Calculated properties

| crystal | space group | system | method | remark | result |
|---|---|---|---|---|---|
| OH-terminated α-cristobalite SiO2(101) with 4.9 OH nm⁻² as single silanols | - | reaction O-Ta(OEt)4* + H2O → O-Ta(OH)(OEt)3* + EtOH (co-reactant's ligand exchange; following O-H* + Ta(OEt)5 → O-Ta(OEt)4* + EtOH; the grafted Ta is bonded to one O and one OH of the surface), 1.63 nm² cell | r2SCAN+rVV10 | - | TS bond length of the new Ta-O bond 2.13 angstrom; H-O distance at the transition state (a bond that the reaction forms, shorter of two) 1.05 Å; H-O distance at the transition state (a bond that the reaction forms, longer of two) 1.27 Å; interatomic O-H distance at the TS for the shorter of two bonds that break 1.13 angstrom; interatomic O-H distance at the TS for the longer of two bonds that break 1.47 angstrom; TS bond length of the scissile Ta-O bond 2.23 angstrom |
| amorphous oxide of Ga and Zn in the atomic ratio 2:1 | - | 19 O atoms (those within 4 Å of the defect) at an O vacancy with one H 3.4 Å away (charge +1; as H on metal; the missing O was bonded to 2 Ga and 1 Zn; the metals nearest to the vacant site are Ga at 1.7 Å, Ga at 2.0 Å, Zn at 2.1 Å, Ga at 3.3 Å and Zn at 3.4 Å) | r2SCAN | not checked against measurements; a learned potential made the glass; without the cell's charged background, about 0.2 eV higher per unit of positive charge | average defect-induced change in the initial-state O 1s binding energy of the same atoms 0.00 eV |
| beta-Si3N4 | - | vanadium atom occupying a Si lattice site, charge 0, spin 1/2, about Cs symmetry, nucleus: N with 2 Si at 1.72 Å and 1 V at 1.87 Å, 1.87 Å from the atom with the most spin | HSE06 | - | smallest-magnitude principal value of the ¹⁴N hyperfine tensor -0.42 MHz; nitrogen-14 hyperfine interaction tensor eigenvalue with the middle absolute value -5.74 MHz; largest-magnitude principal component of the nitrogen-14 hyperfine interaction -6.03 MHz; core-polarization correction to the ¹⁴N Fermi-contact hyperfine coupling -0.92 MHz |
| amorphous In-Zn oxide (In:Zn = 1:5) | - | Zn atom (bonded to 4 O; 3.84 Å from the defect) at interstitial H (charge -1; as a hydroxyl; nearest metals Zn at 2.4 Å, Zn at 2.6 Å, Zn at 2.7 Å, Zn at 2.9 Å and Zn at 3.0 Å) | HSE06 on r2SCAN geometries | such values missed their lab check; a learned potential made the glass; it may ionize in a larger cell; metals trap two of the electrons, and in HSE06 such forms are almost never as stable as charge +1 | zinc-67 quadrupolar coupling C_Q -22.0 MHz |
| fcc Au Σ11 (113)[1-10] symmetric tilt grain boundary containing H solute | - | one solute atom per 0.71 nm² | r2SCAN | only its sign was checked against measurements | Rice-Wang ΔW_sep per solute, most favorable free-surface site on either side of the fracture (< 0 embrittling) -0.70 eV; ΔW_sep per unit area with the solute on its preferred fracture surface, at the most stable site -0.16 J/m2 |
| CH3 adsorbed on Co/Si-terminated CoSi(100) precovered with 1.9 (EtCp) per nm² | - | 1.56 nm² cell | rev-vdW-DF2 | this method missed its lab check on clean surfaces | adsorption energy E_ads (negative = bound) -2.23 eV |
| amorphous In-Ga-Zn oxide (In:Ga:Zn = 10:1:1) | - | O atom (bonded to 3 In; 2.57 Å from the defect) at an O vacancy holding one H (charge +1; as H on metal; the missing O was bonded to 3 In and 1 Zn; nearest metals In at 2.2 Å, In at 2.3 Å, Zn at 2.7 Å, In at 2.7 Å and Zn at 3.6 Å) | LAK on r2SCAN geometries | such values missed their lab check; a learned potential made the glass | ¹⁷O NMR quadrupolar coupling parameter C_Q 3.73 MHz |
| Si-O bond cleavage of the [SiF3-OAl(OH)3]⁻ cluster (model of Al silicate) by HF2⁻ (aq) | - | 3 further explicit waters, etchant at 1 mol/L, an alternative to the lowest path found, associative path | ωB97M-V/SMD//B3LYP-D4 | this method missed its lab check; continuum solvation is poor at so high a charge; the metal has fewer neighbors than in many solids, so may react far more easily than its film; the metal may hold too few waters; forms with a further bridge, which can be much lower, were left out | Gibbs energy of activation at 25 °C taken as the largest increase from the reactants or any preceding minimum 50.8 kJ/mol |
| cubic Al | Fm-3m | Zn_Al at the 60° 1/2⟨110⟩ dislocation, Burgers vector 1/2⟨110⟩, line along ⟨110⟩, glide plane (111), one defect per 8.5 Å of line | r2SCAN on PBEsol geometries | this method missed its lab check | binding energy to the dislocation (positive = attractive) 0.08 eV |
| BeO | P63mc | wurtzite structure, in tension along [2-1-10], other stresses relaxed | r2SCAN | past the first instability in r2SCAN | true stress at 22.5% elongation 45.1 GPa; true stress at 25% elongation 45.7 GPa; true stress at 27.5% elongation 45.7 GPa; true stress at 30% elongation 45.2 GPa; true stress at 32.5% elongation 44.1 GPa |
| a-InGaZnO (In:Ga:Zn = 1:4:1) | - | Ga atom (bonded to 4 O at 1.85 to 1.86 Å), defect-free, quenched sample 8 | r2SCAN | such values missed their lab check; a learned potential made the glass | NQCC C_Q for Ga-71 -11.8 MHz; quadrupole asymmetry parameter η 0.34 |
| rutile GeO2 | P42/mnm | interstitial Al, charge +3, no free-carrier scattering, 1e20 defects/cm³, averaged over directions | HSE06 (partly with r2SCAN force constants) + T-matrix and Boltzmann transport | the same calculation in r2SCAN missed its lab check on dopants that give free carriers; the defect's scattering is probably a little low | relative decrease in lattice thermal conductivity κL at 300 K 39 %; 1/κ_defective − 1/κ_pristine at 300 K 12 m K/kW |
| amorphous Al2O3 on amorphous In3GaZn2O8 | - | O atom (bonded to 3 Al at 1.74 to 1.84 Å; 2.9 Å from the defect's centre; 1.6 Å into the amorphous Al2O3 from the interface) at an O vacancy with added 2 F (charge 0; 0.7 Å into the amorphous In3GaZn2O8 from the interface) in a stack | HSE06 | one small model of the interface | ground-state IAO charge of O -0.92 e |
| bixbyite In2O3 | - | Ga_In-V_In, on the In site with 6 O neighbours at a mean 2.19 Å and the In site with 6 O neighbours at a mean 2.19 Å, net spin 2 μB at charge +1 and 1 μB at charge 0 | HSE06 | the same atoms are lower as another defect; the carrier changes its orbital on the way; the host also self-traps holes; from an extrapolated curve; such barriers missed their lab check, and real ones can be far lower | Eb,p (classical, CC diagram, q = 0 before capture) 0.00 eV |
| reaction Ni(CH2CHCH2)(Cp)* → Ni(CH2CHCH)(Cp)* + H* on Ni/Si-terminated NiSi(010) (axes b < a < c) | - | - | r2SCAN+rVV10//rev-vdW-DF2 | this method puts whole depositions too far uphill; an adsorbate's ring lies on the surface, and has nearly left its metal | ΔE of reaction with adsorbates at infinite separation -0.80 eV |
| zinc-blende ZnS | - | vanadium atom occupying a Zn lattice site | DD-RSH-CAM | this method missed its lab check | max. stable charge state q 1 e; q_min (lowest stable charge state) 0.00 e |